Simulation summary

1. missing O atom with 2 H atoms added, near the boundary of amorphous HfO2 on amorphous SiO2, 2.7 Å into the amorphous HfO2 from interface 1: DFT-HSE06 (remark: one site in one model; shallow levels aren't counted; the passivant doesn't stay bonded at the defect) stable defect charge at EF − EV = 0, with EV that of a-HfO2 4 e, thermodynamically stable charge state for EF at the a-HfO2 CBM -2 e